Calculated properties

| crystal | system | theory | remark | decadic logarithm of the uptake rate ratio r(Cu(111))/r(SiOCH) at 250 °C | decadic logarithm of the uptake rate ratio r(Cu(111))/r(SiOCH) at 400 °C |
|---|---|---|---|---|---|
| clean Cu(111) vs. methylated amorphous SiO<sub>2</sub> as a proxy for SiOCH, with Si-CH<sub>3</sub> and OH densities of 2.8 and 1.4 nm⁻² | initial uptake of TiI4 with no inhibitor, gas-phase precursor at a pressure of 10 Pa | transition-state theory on rev-vdW-DF2//r2SCAN+rVV10 (no better than guessing on published processes) | this method missed its lab check on sticking probabilities; first steps on ideal surfaces, not a film's selectivity; one patch of a glass that a learned potential made; the slab may have a lower form; this approach missed its lab check on selectivity; uptake on Cu(111) may be too high | 4.2 | 3.9 |